Simulation summary

formula; case; functional; remark; ΔH(298 K) of reaction [eV]
reaction Rh(MeCp)(chd)(g) + 6 NH3(g) → Rh(s) + C6H6(g) + 6 HCN(g) + 21/2 H2(g); chd: 1,3-cyclohexadiene; ωB97M-V with measured sublimation enthalpies; this method missed its lab check; 10.18
reaction Mo(PhEt)2(g) + 8 HCOOH(g) → Mo(s) + PhEt(g) + 16 CO(g) + 13 H2(g); PhEt: ethylbenzene; ωB97M(2) with measured sublimation enthalpies; the same calculation in ωB97M-V missed its lab check; 11.92
reaction Ni(CH2CHCH2)Cp(g) + 44/5 O2(g) → Ni(s) + 8 CO2(g) + 17/5 H2(g) + 8/5 H2O(g); -; ωB97M-V with measured sublimation enthalpies; this method missed its lab check; -38.79
the reaction WH2Cp2(g) + 4 CH3OH(g) → W(s) + 5 C2H4(g) + 4 HCHO(g); -; ωB97M(2) with measured sublimation enthalpies; the same calculation in ωB97M-V missed its lab check; 4.47